With r2SCAN+rVV10, we obtain for triclinic CuC10N2H6I4Br2 in P-1, triclinic a gap slope with pressure of -6.1 meV/GPa, a calculated gap slope with log volume of 0.07 eV, a calculated least direct gap slope with log volume of 1.83 eV and a hydrostatic bulk modulus of 11.2 GPa.